Simulation summary

At the a mean-field microkinetic model on RPBE//rev-vdW-DF2 (worse than guessing on published processes) level, plasma-free ALD of Mo metal on Mo(110) by successive pulses of MoO2Cl2, O2 and H2 (doses: 10 Pa for 2 s then 100 Pa for 10 s then 100 Pa for 10 s, with 5 s purges) (remark: this model missed its lab check; saturation is unsure, as dense layers rebuild the surface; no growth of Mo, with solid Mo4O11 favoured; that may be false, as this functional puts deposition too far uphill) shows a net Mo growth per cycle (100 °C) of 0.00 atoms/nm², a net Mo growth per cycle (200 °C) of 0.00 atoms/nm² and a net Mo growth per cycle (300 °C) of 0.00 atoms/nm².